First-principles data

compound  symmetry  method  result
tetragonal LaNi₂SnGe  P4/nmm  r2SCAN meta-GGA  dip position in the reflection spectrum 390 nm; R_min at the reflectivity dip 35 %
tetragonal MgCoF₄  I4̄2m  HSE06 hybrid DFT  magnitude of the largest Co magnetic moment within atomic spheres 2.65 Bohr magnetons
orthorhombic YTa₂CrC₄  Cmcm  r2SCAN meta-GGA  magnetic moment per atom 0.00 μB/atom
LaCuAg  C2/m  r2SCAN meta-GGA  interband ε2 at 0.5 eV 79; interband ε2 at 0.75 eV 56; interband ε2 at 1 eV 40; interband ε2 at 1.25 eV 27; interband ε2 at 1.5 eV 19; interband ε2 at 2 eV 12
rhombohedral Y₂Zr₃Zn₂  R3m  r2SCAN meta-GGA  abs. cross section per particle volume (small sphere in water, 400–700 nm) 13 μm²/μm³; abs. cross section per particle volume (small sphere in water, 700–1350 nm) 4.2 μm²/μm³
tetragonal Ti₅MoBi₂  I4/mmm  r2SCAN meta-GGA  Bi quadrupolar coupling magnitude 12.4 MHz; Bi NQR frequency ν_NQR (highest line) 2.07 MHz
Tl3Sc2SbS6  C2/m  r2SCAN meta-GGA  incompressibility 53 GPa
tetragonal MnCo₅Al₄  P4/mmm  r2SCAN meta-GGA  optical dielectric constant (real part, 633 nm) 2.3; imaginary part of the dielectric constant at a wavelength of 633 nm 15
Au2HfTe3  C2/m  r2SCAN+rVV10  electron m* (∥ b) 0.34 m₀; electron mass 13° off the ab-plane normal 0.55 m₀; me* (13° from [100]) 0.86 m₀
tetragonal UGeSe  I4/mmm  r2SCAN meta-GGA  occupied Ge 4p band centre relative to EF -2.30 eV; per-atom electron population of the occupied Se(4p) states 4.3; occupied Se 4p band centre relative to EF -3.40 eV
orthorhombic CuScSn₂S₅  Cmc2₁  r2SCAN meta-GGA  energy separation between the two highest valence bands 0.00 eV
orthorhombic CsAlTiO₄  Imm2  r2SCAN meta-GGA  V/N 18.4 Å³/atom
triclinic CsHg₂Cl₄  P1̄  r2SCAN+rVV10  Hg–Cl nearest-neighbor distance 2.35 Å; Cs–Cl nearest-neighbor distance 3.44 Å
monoclinic C₂H₄K₂N₈O₂  P2₁/c  r2SCAN+rVV10  electron effective mass along the a axis 7.2 m₀; electron m* (∥ b) 19 m₀; electron effective mass perpendicular to the ab plane 30 m₀
trigonal Cr₂C (dichromium carbide)  P3̄1m  r2SCAN meta-GGA  abs. cross section per particle volume (small sphere in water, 400–700 nm) 11 μm²/μm³; abs. cross section per particle volume (small sphere in water, 700–1350 nm) 3.1 μm²/μm³
triclinic FeRhPt₄  P1̄  r2SCAN meta-GGA  N(EF) with SOC 0.87 per eV per atom; cohesive energy with SOC 5.21 eV/atom
Sc5Pt2Au2  Cmce  r2SCAN meta-GGA  resistivity × MFP, worst axis 26.7 ×10⁻¹⁶ Ω m²; degree of spin polarization of the current -4 %
triclinic C₁₂H₁₂ClN₃O₅  P1̄  HSE06 hybrid DFT  calculated smallest direct band-gap energy Eg,dir 2.83 eV; calculated energy gap including spin-orbit interaction 2.80 eV
monoclinic Y₂AuZn₂  C2/m  r2SCAN meta-GGA  shortest Zn–Zn bond length 2.51 Å; Au–Zn nearest-neighbor distance 2.60 Å; Y–Zn nearest-neighbor distance 2.96 Å; Y–Au nearest-neighbor distance 3.02 Å
Co4Al11  P-1  r2SCAN meta-GGA  dip position in the reflection spectrum 550 nm; R_min at the reflectivity dip 50 %
tetragonal YScAg₂  P4/mmm  r2SCAN meta-GGA  L* value 69; a* coordinate in CIELAB color space 6; b* (CIELAB color) 2; C*ab 6
trigonal TlMgNpBr₆  P3̄1c  r2SCAN+U  average Bader volume per Tl atom 34.7 Å3; average Bader volume per Mg atom 6.1 Å3; average Bader volume per Np atom 22.4 Å3; average Bader volume per Br atom 42.0 Å3
rhombohedral BaRhZnIn  R3m  r2SCAN meta-GGA  per-atom electron population of the occupied Ba(5p) states 6.0; occupied Ba 5p band centre relative to EF -13.93 eV; per-atom electron population of the occupied Rh(4d) states 8.8; occupied Rh 4d band centre relative to EF -1.91 eV; per-atom electron population of the occupied Zn(3d) states 10; occupied Zn 3d band centre relative to EF -7.31 eV
Pu2Ti2O5Se2  I4/mmm  r2SCAN meta-GGA  intensity reflection coefficient at 450 nm 23 %; intensity reflection coefficient at 550 nm 20 %; intensity reflection coefficient at 633 nm 21 %; intensity reflection coefficient at 650 nm 21 %